Within PW6B95-D3(BJ)//ωB97X-D3(BJ) (ωB97X-V for some structures), the bimolecular gas-phase exchange MoF6 + AlI3 → MoF5I + AlFI2 (remark: not checked against measurements) is found to have a TS enthalpy at 298 K relative to separated reactants (singlet pathway, step 2 of 2) of -14.3 kJ mol⁻¹.
Within ωB97M-V/SMD//B3LYP-D4, Si-Si bond cleavage in Si(SiH3)F2-SiH3 (a cluster model of silicon) by HF in aqueous solution (4 further explicit waters, etchant at 1 mol/L, associative path) (remark: this method missed its lab check; the change with temperature is unreliable) is found to have a Δ‡G at 80 °C (greatest increase from the reactants or any preceding local minimum) of 73.4 kJ mol⁻¹ and a per-bond log10 TST rate (rate in s⁻¹) for 1 M etchant at T = 80 °C of 2.0.
Within r2SCAN+rVV10//rev-vdW-DF2, C6H6_ad + O_ad → cyclo[CCHCHCHCHCH]_ad + OH_ad on Rh(211) (remark: the same calculation in rev-vdW-DF2 missed its lab check; the slab's lower magnetic state isn't used) is found to have a barrier height from the separately adsorbed reactants of 1.31 eV.
Within B2GP-PLYP-D3(BJ)//ωB97X-D3(BJ), the gas-phase dissociative electron attachment e⁻ + Si(NH2)(OMe)3 → Si(NH2)(OMe)2⁻ + OCH3 (remark: not checked against measurements) is found to have a minimum energy thermochemically required for the reaction at 0 K of 4.17 eV.
Within r2SCAN-D4/SMD//B3LYP-D4, the aqueous cleavage of the Si-O bond of Si(OH)3-OSiH3 (a cluster model of SiO2) by HF with H3PO4 (3 further explicit waters, etchant at 1 mol/L, its parts already together, associative path) (remark: this method missed its lab check; in ωB97M-V/SMD it lies below a neighboring minimum, so is no barrier from that side) is found to have a Gibbs energy ΔG of transition state 2 (transfer of hydrogen) relative to the infinitely separated reactants at 25 °C of 26.5 kJ mol⁻¹ and a Gibbs free energy of TS3 (Si-O bond cleavage) relative to the separated reactants at 25 °C of 33.7 kJ mol⁻¹.
the TS for the abstraction HfI4 + CH3 → HfI3 + CH3I in the gas phase (doublet path) was studied in ωB97X-D3(BJ), where its bond-breaking Hf···I distance equals 2.66 angstrom, its Mayer bond order of the scissile hafnium–iodine bond equals 1.13, its forming C–I bond length equals 2.31 angstrom and its Mayer bond index for the forming C-I bond equals 0.70.
Within CCSD(T)//ωB97X-D3(BJ), the gas-phase dissociative electron attachment e⁻ + C5Me5 → C9H12 (SMILES CC1=C(C)C(C)=C(C)[C]1) + CH3⁻ (parent molecule: pentamethylcyclopentadienyl radical) (remark: not checked against measurements) is found to have a minimum energy thermochemically required for the reaction at 0 K of 4.41 eV.
thermal atomic layer deposition of Mo on Mo(110) from MoI4 and (CH3)2NNH2, with MoI4 dosed first (doses: 10 Pa for 2 s then 100 Pa for 10 s, with 5 s purges) was studied in a mean-field microkinetic model on optB88-vdW//rev-vdW-DF2 (worse than guessing on published processes) (remark: this model missed its lab check; saturation is unsure, as dense layers rebuild the surface; no growth of Mo; that may be false, as this functional puts deposition too far uphill), where its net Mo atom uptake per ALD cycle at 100 °C equals 0.00 atoms/nm².
B_Si in PtSi(011) (Si termination, depth 3.1 Å) (axes b < a < c) was studied in rev-vdW-DF2, where its vertical position of B above the clean surface's outermost atoms equals -3.03 angstrom, its off-center displacement of B equals 0.35 angstrom, its shortest B–Pt distance equals 2.15 angstrom, its Bader effective charge of B equals 0.40 e and its maximum host-atom displacement Δr_max equals 0.34 angstrom.
Within LAK + Landauer transport, the asymmetric 52.2° grain boundary (3 -4 0)/(2 -11 10) (Σ75) in CsCl-type NiAl (remark: the same calculation in r2SCAN missed its lab check on pure metals' clean boundaries; may depend on the cell's size; a form of nearly equal energy has another resistance; may not be converged) is found to have a resistance-area product of 0.775 fΩ m², a mean electron reflection probability for incidence from the (3 -4 0) grain of 44.1 %, a mean electron reflection probability for incidence from the (2 -11 10) grain of 44.7 % and a Landauer conductance per unit area of 0.5727 ×10¹⁵ S/m².
Within HSE06 (partly with r2SCAN force constants) + T-matrix and Boltzmann transport, Pt on In's site in bixbyite In2O3 (Ia-3) (S6-symmetric In site, charge +1, no free-carrier scattering, 1e20 defects/cm³) (remark: the same calculation in r2SCAN missed its lab check on dopants that give free carriers; the defect's scattering is probably a little low) is found to have a κL reduction at 300 K of 5.4 % and an added lattice thermal resistivity Δ(1/κL) at 300 K of 4.4 m K/kW.
P21/c-phase HfO2 doped with phosphorus (12.5% of cation sites), charge-balanced by cation vacancies (3.12% of cation sites) (stress-free, one quasi-random Hf27P4O64 cell) was studied in r2SCAN+rVV10 (remark: not checked against measurements), where its Hill average of the bulk modulus, KH equals 181 GPa and its GH equals 77 GPa.